Computed values

We ran harmonic transition-state theory on RPBE//rev-vdW-DF2 on the reaction CH2NH* → CH2* + NH* on Si-terminated Mo5Si3(110) (remark: a much lower path may exist) and found that its log10 kf(200 °C) in s⁻¹ is -4.1, its log10 kf(300 °C) in s⁻¹ is -1.0, its log10 kf(400 °C) in s⁻¹ is 1.2, its log10 of the reverse rate constant in s⁻¹ at 300 °C, per site at unit coverages is -6.9 and its base-10 logarithm of the reactive sticking coefficient at 300 °C is -7.7.

When the point defect Pd(Si) in quartz (SiO2) [P3221, no. 154] (net spin 1 μB at charge -1 and 0 μB at charge -2, in a metastable form at charge -1) is calculated with DFT-HSE06 (remark: a lower state was found; such values missed their lab check), the reorganization energy in charge state -1, from the optimized geometry of charge state -2 is 1.18 eV, the Huang–Rhys factor in charge state -1, starting from the geometry of charge state -2 is 46, the ħΩ (charge -1, -1/-2 configuration coordinate) is 19 meV, the reorganization energy in charge state -2, from the optimized geometry of charge state -1 is 1.20 eV, the Huang–Rhys factor in charge state -2, starting from the geometry of charge state -1 is 38 and the ħΩ (charge -2, -1/-2 configuration coordinate) is 25 meV.